Computed values

Cu (Fm-3m), cleavage through a sheet of Nb on Cu sites in the (111) plane, 4.52 Nb per nm² or 1 per 4 primitive cells of the plane, neutral cell, cut between atomic planes 2.06 Å apart | DFT-r2SCAN | unrelaxed E$_{sep}$ (opening δ = 0.25 Å) 0.268 J/m² | unrelaxed E$_{sep}$ (opening δ = 0.45 Å) 0.677 J/m² | unrelaxed E$_{sep}$ (opening δ = 0.5 Å) 0.786 J/m² | unrelaxed E$_{sep}$ (opening δ = 0.65 Å) 1.111 J/m² | unrelaxed E$_{sep}$ (opening δ = 0.9 Å) 1.602 J/m² | unrelaxed E$_{sep}$ (opening δ = 1.4 Å) 2.311 J/m²